Calculated properties

Al on the Fe site ($\mathrm{Al_{Fe}}$) (site 3 of 3) in Co$_{5}$Fe$_{3}$Pd$_{2}$ [#156] (16.7% Al) was studied in DFT (LDA), where its DOS within ~0.4 eV of E$_{F}$ equals 1.351 states/eV per atom, its electron spin polarization in an energy window around E$_{F}$ equals -39.05 %, its total magnetization of the cell equals 29.66 Bohr magnetons and its largest local spin magnetic moment μ$_{spin}$ equals 2.635 Bohr magnetons.

The (11-20) surface of TlTaF6 [R-3m] (7.8 Å film) was studied in DFT (r2SCAN), where its calculated electronic band gap equals 5.68 eV.

Within rVV10, Sb substituting for Sn (site 2 of 2) in Sn2BiTaO6 [R3] (1 in 8) is found to have a calculated maximum bandgap in the neighbourhood of the Fermi energy of 2.086 eV and a calculated energy gap between occupied and unoccupied states of 0.000 eV.

Within DFT (r2SCAN), Pt on the Ru site ($\mathrm{Pt_{Ru}}$) in Rh$_{2}$RuTa [#123] (1 in 8) is found to have a DOS within ~0.4 eV of E$_{F}$ of 0.678 states/eV per atom.